H-terminated (110) face of diamond, reaction SiH3(g) + H* → SiH4(g) (abstraction by a radical) at a surface C atom, 1.07 nm² cell | r²SCAN+rVV10 | Bader charge of the reacting C atom at the transition state: -0.08 e | Bader charge of the reacting H atom at the transition state: -0.39 e | Bader charge of the reacting Si atom at the transition state: 2.44 e